Simulation summary

When Ba2LaRuO6 in R-3 (+1.6% uniaxial strain along [1-100]) is calculated with vdW-DF2 (remark: doubtful: the cells may differ in a second way, such as a distortion that only some of them made, so their differences needn't come from the stated change), the calculated E$_g$ is 0.24 eV.

When Hf1 Hg1 Zr4 in P4/mmm (lattice parameters set to HfZr$_4$Zn values) is calculated with WC, the calculated E$_g$ is 0.00 eV.

When Cd4 S3 Se1 in Pmc2$_1$ is calculated with HSE06, the calculated E$_g$ is 2.03 eV.

When Cd2 Mn1 in P4/mmm (lattice parameters set to MnAl$_2$ values) is calculated with r2SCAN, the calculated E$_g$ is 0.00 eV.

We ran r2SCAN on Mn1 P2 Pt1 Y1 in I$\bar{4}$m2 and found that its calculated E$_g$ is 0.00 eV.

When Al1 As4 In6 N3 in R3m is calculated with HSE06, the calculated E$_g$ is 0.00 eV.

When ZnBi2 in P-3m1 (+5.4% shear strain between [1-100] and [0001]) is calculated with r2SCAN, the calculated E$_g$ is 0.00 eV.

When HfPd9Sn2 in P4/mmm is calculated with PBEsol, the calculated E$_g$ is 0.00 eV.

When Ca2 Mo1 O5 in C2 (under biaxial strain of -2.25% in the (001) plane) is calculated with r2SCAN, the calculated E$_g$ is 3.29 eV.

When PdNb2S6 in C2/m is calculated with BEEF-vdW, the calculated E$_g$ is 0.00 eV.

We ran GW (G₀W₀@PBE) on MnFe in Pm-3m and found that its calculated E$_g$ is 0.00 eV.

When Bi1 O3 V1 in Pm$\bar{3}$m is calculated with SCAN (remark: not the ground state), the calculated E$_g$ is 0.00 eV.